Simulation summary

| Formula | System | Method | Remark | Result |
|---|---|---|---|---|
| fluorinated bixbyite-type In₂O₃(111) with a bridging F density of 3.4 nm⁻² | recoil ejection of O from the surface, kick along the outward normal to the O atom, which has 3 O-In bonds to the surface and lies 0.63 Å below the highest atom, 1.78 nm² cell at 0 K | r2SCAN molecular dynamics | not checked against measurements | estimated outward kinetic energy Ek retained by the oxygen atom after ejection by a recoil of 6.958 eV 0.15 eV; estimated outward kinetic energy Ek retained by the oxygen atom after ejection by a recoil of 9.058 eV 2.48 eV |
| rearranged amorphous Al₂O₃ with F | recoil ejection of O from the surface, kick along the outward normal to the O atom, which has 2 O-Al bonds to the surface and lies 2.28 Å below the highest atom, 1.11 nm² cell at 0 K | r2SCAN molecular dynamics | not checked against measurements; a learned potential made the glass | estimated outward kinetic energy Ek retained by the oxygen atom after ejection by a recoil of 10.96 eV 0.02 eV; estimated outward kinetic energy Ek retained by the oxygen atom after ejection by a recoil of 13.18 eV 2.94 eV |